Relaxed structures from a DFT study of the reaction TiF4* → TiF3* + F* on Al-terminated γ-TiAl(110) precovered with 8.8 H per nm²

They can include metastable forms and reference structures, such as a clean host or a free molecule. Learned potentials proposed many of the starting structures, and made any amorphous part.

A slab (Al48H12Ti36), relaxed in rev-vdW-DF2 with the first 48 atoms held:
96
Lattice="12.1905 0 0 -4.0635 11.2331 0 0 0 22.5" pbc="T T F"
Al 0 1.404 6
Al 4.064 1.404 6
Al 8.127 1.404 6
Al 0 4.212 6
Al 4.064 4.212 6
Al 8.127 4.212 6
Al 0 7.021 6
Al 4.064 7.021 6
Al 8.127 7.021 6
Al 0 9.829 6
Al 4.064 9.829 6
Al 8.127 9.829 6
Ti 2.032 0 7.404
Ti 6.095 0 7.404
Ti 10.159 0 7.404
Ti 2.032 2.808 7.404
Ti 6.095 2.808 7.404
Ti 10.159 2.808 7.404
Ti -2.032 5.617 7.404
Ti 2.032 5.617 7.404
Ti 6.095 5.617 7.404
Ti -2.032 8.425 7.404
Ti 2.032 8.425 7.404
Ti 6.095 8.425 7.404
Al 0 1.404 8.808
Al 4.064 1.404 8.808
Al 8.127 1.404 8.808
Al 0 4.212 8.808
Al 4.064 4.212 8.808
Al 8.127 4.212 8.808
Al 0 7.021 8.808
Al 4.064 7.021 8.808
Al 8.127 7.021 8.808
Al 0 9.829 8.808
Al 4.064 9.829 8.808
Al 8.127 9.829 8.808
Ti 2.032 0 10.212
Ti 6.095 0 10.212
Ti 10.159 0 10.212
Ti 2.032 2.808 10.212
Ti 6.095 2.808 10.212
Ti 10.159 2.808 10.212
Ti -2.032 5.617 10.212
Ti 2.032 5.617 10.212
Ti 6.095 5.617 10.212
Ti -2.032 8.425 10.212
Ti 2.032 8.425 10.212
Ti 6.095 8.425 10.212
Al 8.117 1.349 11.622
Al 0.009 1.407 11.593
Al 4.058 1.451 11.612
Al -0.028 4.205 11.6
Al 4.072 4.247 11.648
Al 8.147 4.185 11.599
Al -0.037 7.026 11.594
Al 8.162 7.016 11.593
Al 8.159 9.832 11.588
Al -0.025 9.85 11.593
Al 4.065 7.032 11.662
Al 4.057 9.805 11.667
Ti 10.143 2.698 13.021
Ti 10.145 5.583 12.985
Ti -2.03 8.499 13.03
Ti 2.049 0.063 13.055
Ti 6.178 2.803 13.074
Ti 1.985 2.874 13.06
Ti 6.226 5.627 13.09
Ti 1.91 5.659 13.077
Ti 1.831 8.44 13.121
Ti 6.285 8.408 13.111
Ti 1.881 11.22 13.105
Ti 6.245 11.154 13.081
Al 8.14 1.254 14.31
H 10.157 1.327 14.338
Al -0.009 1.427 14.333
H 1.908 1.455 14.346
Al 4.016 1.542 14.33
H 1.627 4.251 14.341
Al 4.062 4.303 14.293
Al 4.061 7.048 14.295
Al 4.061 9.761 14.297
H 5.908 1.415 14.373
Al -0.206 4.19 14.361
H 6.498 4.202 14.356
Al 8.33 4.15 14.376
Al -0.262 7.013 14.378
H 1.563 7.031 14.391
H 6.558 7.013 14.392
Al 8.382 6.999 14.378
H 1.69 9.841 14.415
H 6.416 9.798 14.408
H -2.034 9.891 14.351
Al 8.226 9.847 14.755
Al -0.114 9.883 14.761
H -0.179 9.886 16.361
H 8.303 9.851 16.355
